First-principles data

DFT-PBEsol predicts that Mg₂Zn₃S₃Te₂ [R3m, rhombohedral] (uniaxially strained by -1% along [1-100]) has a computed lowest direct bandgap of 0.567 eV.